First-principles data

clean Cu(100), ordered monolayer of the phosphonic acid C11H23O3P (R-PO(OH)2 → RPO3H* + ½ H2, R = undec-10-enyl), molecules packed at 4.51 per nm², 2 to a cell by BEEF-vdW on rev-vdW-DF2 geometries (remark: this kind of calculation missed its lab check; such changes were mostly too negative) → change in work function on coating -0.41 eV